A 2D form of monoclinic AuTlBr4 (No. 12) (2-layer slab) was studied in DFT (LDA), where its VBM depth below vacuum equals 6.54 eV.

Within DFT-PBEsol, the (010) surface of Ca2Zn3Ge (Pmc21) (7.7 Å film) is found to have a vacuum work function of 2.76 eV.

trigonal Zr2O (No. 149) was studied in DFT-r2SCAN, where its lattice parameter a equals 5.652 Å and its length of lattice vector c equals 10.43 Å.

an orthorhombic HfAuIn(001) slab (No. 63) (8.4 Å thick) was studied in r2SCAN+SOC, where its electronic DOS in a window of about ±0.2 eV centered on the Fermi energy equals 0.453 states/eV per atom.

Within SevenNet-l3i5 (machine-learned potential), tetragonal Zr2VAuN (No. 123) is found to have an enthalpy of formation of -0.84 eV atom⁻¹.

Zinc at the mercury position in cubic HgCr2O4 (No. 227) (1/4 substitution) was studied in DFT-r2SCAN, where its total spin moment m_s of the cell equals 24 Bohr magnetons and its maximum local spin moment equals 2.918 Bohr magnetons.

Within r2SCAN+rVV10, a neutral Cs vacancy (10-fold site) in Cs3MnCl5 (I4/mcm) (36-atom cell) is found to have a total spin moment m_s of the cell of 19 Bohr magnetons and a maximum local spin moment of 4.346 Bohr magnetons.

a cubic Rb2PtH6(110) slab (No. 225) (11.9 Å thick) was studied in DFT-PBEsol, where its VBM depth below vacuum equals 5.51 eV.

Ga4N3P (R3m) was studied in DFT-HSE06, where its calculated electronic band gap equals 0.00 eV.

Within PET-OMat-S (machine-learned potential), TlCuBiCl6 (C2) is found to have a compression modulus of 12 GPa.

Within DFT-HSE06, vanadium at the titanium position (8-fold site) in hexagonal Ti5Ge3 (No. 193) (1/20 substitution) is found to have an electronic DOS in a window of about ±0.4 eV centered on the Fermi energy of 0.431 states/eV per atom.

a rhombohedral Ti4C3Bi(11-20) slab (No. 166) (7.9 Å thick) was studied in DFT (LDA), where its vacuum work function equals 3.96 eV.

A (11-20) surface slab of CdInSbSe (~9 Å thick, indexed on the ordered crystal's axes, outermost Sb replaced by P) was studied in DFT-r2SCAN, where its VBM depth below vacuum equals 5.53 eV.

Within PBE0, BaMnGa3 (P4/mmm) (remark: doubtful) is found to have a calculated max. energy gap near E_F of 0.274 eV and a calculated HOMO-LUMO energy gap ΔE_HL of 0.274 eV.

Within DFT (LDA), Ga substituting for Si in FeSi (Pm-3m) (1 in 16) (remark: doubtful: it includes the strain energy of another functional's geometry) is found to have a substitution energy of 0.62 eV.

Within HISS+SOC, a 2D form of monoclinic NaTaBr6 (No. 12) (2-layer slab) (remark: doubtful) is found to have an average electron effective mass of 1.62 mₑ.

orthorhombic RuPt5 (No. 38) was studied in DFT-r2SCAN, where its density ρ equals 19.76 g cm⁻³, its mean nearest-neighbour (NN) spacing equals 2.708 Å, its lattice parameter a equals 4.629 Å, its unit cell dimension b equals 2.735 Å, its length of lattice vector c equals 14.29 Å and its average distance d_avg from Pt to the 12 nearest atoms equals 2.777 Å.

a tetragonal CoPdNi2(110) slab (No. 123) (9.1 Å thick) was studied in DFT-PBEsol, where its vacuum work function equals 4.98 eV.

Mg2GaBiO6 (R3) was studied in DFT-r2SCAN, where its lattice parameter a equals 5.213 Å and its length of lattice vector c equals 13.95 Å.

Ta8SbS15 (P3m1) was studied in r2SCAN+D3(BJ), where its electronic DOS in a window of about ±0.4 eV centered on the Fermi energy equals 0.571 states/eV per atom.

Within DFT-PBEsol, mercury at the aluminum position (next to 6 Ni) in trigonal ZrNiCuAl (No. 164) (1/8 substitution) is found to have a substitution energy of 1.46 eV.

Tin at the tantalum position (site 2 of 3) in tetragonal Ta5Rh (No. 123) (1/20 substitution) was studied in DFT-r2SCAN, where its substitution energy equals -0.06 eV.

orthorhombic W5Ta2Mo2 (No. 71) was studied in DFT-r2SCAN, where its electronic DOS in a window of about ±0.4 eV centered on the Fermi energy equals 0.364 states/eV per atom and its formation energy referenced to the I4/mmm phases of W5Mo4 and W5Ta4 equals -78.58 meV per atom.

Within DFT-PBEsol, a neutral iodine vacancy (site 2 of 2) in rhombohedral Na2TlSbI6 (No. 146) (30-atom supercell, referenced to the pure elements) is found to have a ΔE_f of 2.03 eV.